| compound | space group | case | functional | remark | result |
|---|---|---|---|---|---|
| h-boron nitride | - | +1.5% shear strain between [0001] and [1-100] | GFN1-xTB (tight binding) | - | E(ε) − E(0) 0.002 meV per atom; shear stress τ 0.005 GPa |
| tetragonal ZnAlBO$_4$ | #82 | -1.6% biaxial strain in the (001) plane | r2SCAN+D4 | - | E(ε) − E(0) 3.156 meV per atom; mean in-plane stress σ$_∥$ (positive = tensile) -3.134 GPa |
| wurtzite magnesium selenide | - | +2% biaxial strain in the (0001) plane, other dimensions held | DFT-PBEsol | - | E(ε) − E(0) 6.870 meV per atom; mean in-plane stress σ$_∥$ (positive = tensile) 2.023 GPa |
| tetragonal BaAgSeF | #129 | +3% uniaxial strain along [100] | DFT-r2SCAN | - | E(ε) − E(0) 4.265 meV per atom; applied uniaxial stress (σ > 0 for tension) 2.021 GPa |
| TlAsF6 | R-3 | +1.5% biaxial strain in the (11-20) plane | DFT-PBEsol | - | E(ε) − E(0) 0.611 meV per atom; mean in-plane stress σ$_∥$ (positive = tensile) 0.391 GPa |
| orthorhombic Al$_3$NPAs | #44 | -1% uniaxial strain along [010] | DFT-r2SCAN | - | E(ε) − E(0) 0.862 meV per atom; applied uniaxial stress (σ > 0 for tension) -1.626 GPa |
| tetragonal ordered CdSn$_{0.5}$Si$_{0.5}$As$_2$ | #121 | +2.4% uniaxial strain along [100] | DFT-HSE06 | - | E(ε) − E(0) 2.397 meV per atom; applied uniaxial stress (σ > 0 for tension) 1.260 GPa |
| orthorhombic CaPd$_2$AsP$_3$ | #44 | -1.2% biaxial strain in the (001) plane | PET-OMat-S (machine-learned potential) | - | E(ε) − E(0) 2.824 meV per atom; mean in-plane stress σ$_∥$ (positive = tensile) -1.891 GPa |
| β-tellurium trioxide | - | -1.5% biaxial strain in the (11-20) plane | MS-B86bl | - | E(ε) − E(0) 5.744 meV per atom; mean in-plane stress σ$_∥$ (positive = tensile) -4.672 GPa |
| TaP | I41md | -1.6% biaxial strain in the (001) plane | DFT-PBEsol | - | E(ε) − E(0) 10.34 meV per atom; mean in-plane stress σ$_∥$ (positive = tensile) -6.577 GPa |
| trigonal ordered Sn$_{0.25}$Si$_{0.25}$Ge$_{0.5}$ | #156 | +4.5% uniaxial strain along [1-100] | DFT-HSE06 | - | E(ε) − E(0) 18.59 meV per atom; applied uniaxial stress (σ > 0 for tension) 4.835 GPa |
| tetragonal magnesium boron nitride | #123 | +2.4% shear strain between [110] and [001] | PET-OMAD-S (machine-learned potential) | - | E(ε) − E(0) 0.759 meV per atom; shear stress τ 0.931 GPa |
| monoclinic tin sesquioxide | #12 | +2% biaxial strain in the (001) plane, other dimensions held | r2SCAN+D3(BJ) | - | E(ε) − E(0) 5.727 meV per atom; mean in-plane stress σ$_∥$ (positive = tensile) 2.749 GPa |
| antiperovskite Sr$_3$PbO | - | +1% biaxial strain in the (110) plane | DFT-r2SCAN | - | E(ε) − E(0) 1.906 meV per atom; mean in-plane stress σ$_∥$ (positive = tensile) 1.081 GPa |
| zinc-blende CdSe | F-43m | +3% biaxial strain in the (111) plane | bond-order (force field) | - | E(ε) − E(0) 13.63 meV per atom; mean in-plane stress σ$_∥$ (positive = tensile) 2.592 GPa |
| orthorhombic CsBrF$_2$ | #58 | +1.5% biaxial strain in the (010) plane | SevenNet-0 (machine-learned potential) | doubtful: it relaxed to a cell whose proportions differ from the given one's by over 8% | E(ε) − E(0) 0.757 meV per atom; mean in-plane stress σ$_∥$ (positive = tensile) 0.264 GPa |
| rhombohedral Pb$_3$CdS$_2$Se$_2$ | #160 | -4.5% uniaxial strain along [11-20] | DFT-r2SCAN | - | E(ε) − E(0) 7.659 meV per atom; applied uniaxial stress (σ > 0 for tension) -2.219 GPa |
| rhombohedral LiSc$_2$TaO$_6$ | #146 | +1.5% biaxial strain in the (0001) plane | DFT-r2SCAN | - | E(ε) − E(0) 5.178 meV per atom; mean in-plane stress σ$_∥$ (positive = tensile) 4.715 GPa |
| β-cristobalite silica | #122 | +1% uniaxial strain along [110] | mBEEF | - | E(ε) − E(0) 0.096 meV per atom; applied uniaxial stress (σ > 0 for tension) 0.574 GPa |
| Sr2RuH6 | Fm-3m | +2% biaxial strain in the (001) plane | DFT (LDA) | - | E(ε) − E(0) 3.304 meV per atom; mean in-plane stress σ$_∥$ (positive = tensile) 2.396 GPa |
| L12 Pt$_3$Ag | - | +2% uniaxial strain along [110], other dimensions held | PET-OMat-S (machine-learned potential) | - | E(ε) − E(0) 5.350 meV per atom; applied uniaxial stress (σ > 0 for tension) 5.142 GPa |
| hexagonal ordered Si$_{0.5}$Sn$_{0.5}$ | #187 | +2% biaxial strain in the (0001) plane, other dimensions held | DFT-PBEsol | - | E(ε) − E(0) 9.700 meV per atom; mean in-plane stress σ$_∥$ (positive = tensile) 2.730 GPa |
| rhombohedral bismuth | - | +3% uniaxial strain along [1-100] | PET-OMat-S (machine-learned potential) | doubtful: it relaxed to a cell whose proportions differ from the given one's by over 8% | E(ε) − E(0) -0.139 meV per atom; applied uniaxial stress (σ > 0 for tension) -0.262 GPa |
| CsBrF6 | R-3m | +0.75% biaxial strain in the (11-20) plane | r2SCAN+D4 | - | E(ε) − E(0) 0.165 meV per atom; mean in-plane stress σ$_∥$ (positive = tensile) 0.170 GPa |